Simulation summary

Calculations on perovskite lanthanum tungsten nitride with r2SCAN meta-GGA yield an E_f of -1.22 eV/atom.
With r2SCAN meta-GGA, we obtain for Na5Bi2 [Ibam] an E_f of -0.44 eV/atom.
With HSE06 hybrid DFT, we obtain for Mg2CdO3 [Cmc21] an E_f of -2.15 eV/atom.
With PBE0, we obtain for Sr2Hf3O8 [C2/m] an E_f of -3.47 eV/atom.
With r2SCAN meta-GGA, we obtain for Cu2MgIn2S5 [Cm] an E_f of -0.82 eV/atom.
With r2SCAN+rVV10, we obtain for Ag2MoCl6 [R-3] an E_f of -0.95 eV/atom.
With r2SCAN+rVV10, we obtain for BaB4S7 [Pmn21] an E_f of -0.90 eV/atom.
With r2SCAN+rVV10, we obtain for CeS2Br2 [C2/m] an E_f of -1.53 eV/atom.
With r2SCAN meta-GGA, we obtain for BaPd2O4 [I41/a] an E_f of -1.28 eV/atom.
Calculations on Ti2CH [R-3m] with r2SCAN meta-GGA yield an E_f of -0.77 eV/atom.
Calculations on FeZn [P4/mmm] with r2SCAN meta-GGA yield an E_f of -0.01 eV/atom.
Calculations on LaThN2 [R-3m] with r2SCAN meta-GGA yield an E_f of -1.70 eV/atom.